First-principles data

the tetragonal Rh₂HoB₂C (100) surface (space group I4/mmm) (3.7-Å-thick slab) was studied in r2SCAN (remark: not the ground state), where its near-EF spin polarization equals -43.54 % and its largest on-site spin moment equals 3.784 μB. Within PBEsol, orthorhombic Hg₄CdSe₃Te₂ (space group Imm2) is found to have a cell volume per atom of 30.9 Å³/atom. Within MACE-MPA-0 (machine-learned potential), the (10-11) surface of Co3Cu2 (space group R-3m) (4.3 Å film) is found to have a surface energy γ of 2.06 J m⁻². Within r2SCAN, the trigonal Fe₄NbTi (10-10) surface (space group P-3m1) (4.0-Å-thick slab) (remark: doubtful) is found to have a work function of 4.17 eV. Within SevenNet-0 (machine-learned potential), Sb substituting for Se (site 2 of 3) in a sheet of PtSSe (1 in 9) is found to have a substitution energy of -0.30 eV. Within HISS, the trigonal Y₂Cu₂GeSn (11-20) surface (space group P3m1) (8.7-Å-thick slab) (remark: doubtful) is found to have a density of electronic states g(E) within roughly 0.2 eV on either side of the Fermi level of 0.202 states/eV per atom. The point defect As_S in triclinic MoSCl₃ (space group P-1) (substitution level 1/8) was studied in DD-r²SCANH, where its calculated E_LUMO − E_HOMO equals 2.035 eV, its cell spin magnetic moment equals 7 μB and its largest on-site spin moment equals 1.223 μB. Within PBEsol, the tetragonal Au₂Zr (100) surface (space group I4/mmm) (3.5-Å-thick slab) is found to have a density of electronic states g(E) within roughly 0.2 eV on either side of the Fermi level of 0.821 states/eV per atom. Within r²SCAN+D3(BJ)-ATM, MgSnGe2O7 (space group C2) is found to have an average high-frequency dielectric constant of 3.324 and a polarization-averaged long-wavelength refractive index of 1.823. Within PBEsol, monoclinic Zr₂Hf₂MgN₅ (space group Cm) is found to have a density of electronic states g(E) within roughly 0.4 eV on either side of the Fermi level of 0.213 states/eV per atom and an excess enthalpy over a mechanical mixture of I4/m MgHf₄N₅ and I4/m MgZr₄N₅ of -1.375 meV per atom. The (010) surface of LaCrS3 (space group Pnma) (5.7 Å film) was studied in r²SCAN+rVV10, where its magnetization M equals 0.60 μB per atom. Within BEEF-vdW, a (100) film of Co2Pd2Ni5 (about 10 Å thick (on the ordered crystal's own axes), with Pt for the outermost Co) is found to have a work function of 5.30 eV. Within PBEsol, the monoclinic Ni₇Pt₂Co₂ (110) surface (space group C2/m) (9.7-Å-thick slab) is found to have a surface energy γ of 2.81 J m⁻². Within DSH, the point defect Cu_Ca (site 3 of 3) in breyite (monocalcium silicate) (substitution level 1/6) is found to have a calculated E_LUMO − E_HOMO of 8.451 eV, a cell spin magnetic moment of 1 μB and a largest on-site spin moment of 0.890 μB. A (10-11)-oriented film of LaMg₂As₂ (around 10 Å in thickness, indices relative to the ordered structure's axes) was studied in HISS, where its work function equals 4.58 eV. The (100) surface of IrGeSe (space group P21) (11.2 Å film) was studied in r2SCAN (remark: doubtful: the gap is so narrow that the bands may be crossed or inverted), where its calculated bandgap energy equals 0.03 eV.